Q: What does r²SCAN give for hexagonal Sc₃Si₅(10-10) surface (space group P-62m)?
A: The specific surface energy is 1.0 J/m^2.

Q: What does HSE06 with spin-orbit coupling give for tetragonal BeZnSn₂As₄ (space group I-4)?
A: The electron density-of-states effective mass on the n side is 0.27 m0 and the calculated excess of the smallest direct bandgap over the fundamental bandgap is 0.00 eV.

Task: estimate the r2SCAN+rVV10 result for the (100) surface of Au3Ge5P6 (space group I-43m) (remark: may be polar).
Answer: specific surface energy 1.1 J/m^2

Task: estimate the r2SCAN, for the best-conducting or the mean polarisation result for cubic NiCu₃Ga₄Al₄ (space group P-43m) (remark: above a zero of ε1 at 2.13 eV that is too damped to count).
Answer: lowest plasmon resonance energy (max-conductivity or avg. polarization) 15.92 eV